First-principles data

crystal & space group & system & theory & remark & result \\
\hline
Ba2TiTaO6 & P4/mmm & -1.2% biaxial strain in the (100) plane & MACE-MPA-0 (machine-learned potential) & - & energy relative to the unstrained cell 3.529 meV/atom; mean in-plane stress, positive in tension -3.499 GPa \\
HgSe$_2$Te$_2$Zn$_3$ & Pmm2 & (001)-plane biaxial strain: +1% & PBE+D3(BJ) & - & energy relative to the unstrained cell 0.911 meV/atom; mean in-plane stress, positive in tension 0.550 GPa \\
O$_5$Y$_2$Zr & C2/c & (001)-plane biaxial strain: +2.25% & DFT (PBE) & - & energy relative to the unstrained cell 11.11 meV/atom; mean in-plane stress, positive in tension 5.370 GPa \\
ReW & Cmmm & (100)-plane biaxial strain: -1% & SevenNet-l3i5 (machine-learned potential) & - & energy relative to the unstrained cell 1.879 meV/atom; mean in-plane stress, positive in tension -1.880 GPa \\
AgPtRu$_2$ & P3m1 & biaxially strained by +3% in the (0001) plane, cell otherwise fixed & PET-MAD-S 1.6 (machine-learned potential) & - & energy relative to the unstrained cell 43.22 meV/atom; mean in-plane stress, positive in tension 14.26 GPa \\
BaSrZr2O6 & Imm2 & -1% biaxial strain in the (010) plane & revPBE & doubtful: it includes the strain energy of another functional's geometry & energy relative to the unstrained cell 14.34 meV/atom \\
PbSiGe2 & Pmm2 & +3% uniaxial strain along [100] & LAK & - & energy relative to the unstrained cell 6.758 meV/atom; uniaxial stress, positive in tension 2.584 GPa \\
3C-CSi & - & (001)-plane biaxial strain: +0.5% & MACE-MPA-0 (machine-learned potential) & - & energy relative to the unstrained cell 0.581 meV/atom; mean in-plane stress, positive in tension 1.749 GPa \\
Ba$_2$CuO$_6$Tl$_2$ & Cmce & (001)-plane biaxial strain: -2.4% & PET-MAD-S 1.6 (machine-learned potential) & - & energy relative to the unstrained cell 9.614 meV/atom; mean in-plane stress, positive in tension -4.218 GPa \\
IrMoPtW & Pmm2 & -2% uniaxial strain parallel to [001] & DFT (PBE) & doubtful & energy relative to the unstrained cell 9.309 meV/atom \\
1T-HfS$_2$ & P$\bar{3}$m1 & shear strain of +3.38% between the [1$\bar{1}$00] and [11$\bar{2}$0] directions & DFT-LDA & - & energy relative to the unstrained cell 4.609 meV/atom; shear stress 2.107 GPa \\
CdSTe$_3$Zn$_3$ & Pm & (001)-plane biaxial strain: +1% & PET-OMat-S (machine-learned potential) & - & energy relative to the unstrained cell 1.331 meV/atom; mean in-plane stress, positive in tension 0.726 GPa \\
CoFe & Cmm2 & +4.5% biaxial strain in the (010) plane & MACE-MPA-0 (machine-learned potential) & - & energy relative to the unstrained cell 48.75 meV/atom; mean in-plane stress, positive in tension 13.33 GPa \\
CdMg$_2$O$_6$Zn$_3$ & Pmmm & biaxially strained by +1.6% in the (001) plane, cell otherwise fixed & r2SCAN meta-GGA & - & energy relative to the unstrained cell 6.491 meV/atom; mean in-plane stress, positive in tension 6.227 GPa \\
SnSi5C6 & Cm & -2.4% biaxial strain in the (001) plane & MACE-MPA-0 (machine-learned potential) & - & energy relative to the unstrained cell 16.69 meV/atom; mean in-plane stress, positive in tension -10.01 GPa \\
GeSi2N4 & Pm & +3% uniaxial strain along [100], other dimensions held & SevenNet-0+D3(BJ) (machine-learned potential) & - & energy relative to the unstrained cell 10.33 meV/atom; uniaxial stress, positive in tension 9.896 GPa \\
Ni$_5$Pt & P2/m & +0.75% uniaxial strain parallel to [010] & MEAM (force field) & - & energy relative to the unstrained cell 0.557 meV/atom; uniaxial stress, positive in tension 1.992 GPa \\
Sr3Ni2O5 & Immm & +2.4% biaxial strain in the (100) plane & PET-OMat-S (machine-learned potential) & - & energy relative to the unstrained cell 10.88 meV/atom; mean in-plane stress, positive in tension 4.913 GPa \\
A7 Sb & - & biaxially strained by +2% in the (0001) plane, cell otherwise fixed & DFT (PBE) & - & energy relative to the unstrained cell 8.472 meV/atom; mean in-plane stress, positive in tension 2.042 GPa \\
t-O$_2$Zr & - & (110)-plane biaxial strain: +0.75% & DFT (PBE) & - & energy relative to the unstrained cell 1.175 meV/atom; mean in-plane stress, positive in tension 2.542 GPa \\
C$_7$HfTi$_6$ & R$\bar{3}$m & (0001)-plane biaxial strain: -3% & GFN1-xTB (tight binding) & - & energy relative to the unstrained cell 29.47 meV/atom; mean in-plane stress, positive in tension -16.53 GPa \\
Z phase (CrNNb) & - & (001)-plane biaxial strain: +2.4% & PET-OMat-S (machine-learned potential) & - & energy relative to the unstrained cell 23.22 meV/atom; mean in-plane stress, positive in tension 12.96 GPa \\
pyrochlore La$_2$O$_7$Ti$_2$ & - & (001)-plane biaxial strain: +2% & PET-OMAD-S (machine-learned potential) & - & energy relative to the unstrained cell 6.410 meV/atom; mean in-plane stress, positive in tension 3.167 GPa \\
WSe2 & - & sheet, +1% biaxial strain in its plane & SevenNet-l3i5 (machine-learned potential) & - & energy relative to the unstrained cell 2.765 meV/atom; mean in-plane stress, positive in tension 1.360 N/m \\